Computed values

We ran r2SCAN + one-dimensional multiphonon theory with HSE06 coupling on P on O's site in monoclinic HfO2 in P21/c (on the O site with 3 Hf neighbours at a mean 2.08 Å, net spin 0 μB at charge +3 and 1 μB at charge +2, in a metastable form at charge +3) (remark: it has rearranged away from the named sites; one charge is never the lowest (negative U); one vibration describes it poorly; the host also self-traps holes; the repulsion is overstated; such values missed their lab check badly, and real capture can be far faster) and found that its direct NMP hole capture cross section, 300 K, charge state +2 is 1.4e-20 cm².
We ran HISS + one-dimensional multiphonon theory with HSE06 coupling on interstitial Ta in 4H-SiC in P63mc (net spin 1 μB at charge +4 and 0 μB at charge +3) (remark: the same atoms are lower as another defect; an unsure charge correction; the repulsion is overstated; depends on where the coupling is taken; such values missed their lab check badly, and real capture can be far faster) and found that its direct NMP hole capture cross section, 300 K, charge state +3 is 1e-21 cm².
When Pd_Si in zinc-blende Si0.5Ge0.5 (alloy with ordered site occupancy, spin-only moment 0 μ_B at charge state 0, 1 μ_B at charge state -1) is calculated with r2SCAN + one-dimensional multiphonon theory with HSE06 coupling (remark: the same atoms are lower as another defect; the spin is unsure; the carrier changes its orbital on the way; from an extrapolated curve; other routes probably dominate; such values missed their lab check badly, and real capture can be far faster), the direct NMP hole capture cross section, 300 K, charge state -1 is 9.2e-23 cm².
We ran HISS + one-dimensional multiphonon theory with HSE06 coupling on Fe_Ga in gallium mononitride (spin magnetic moments of 5 and 4 μB in charge states 0 and -1, respectively) (remark: this level is far from its measurements; other routes probably dominate; such values missed their lab check badly, and real capture can be far faster) and found that its σ_n(T = 300 K) for direct multiphonon capture of an electron at a defect of charge 0 is 1.8e-21 cm².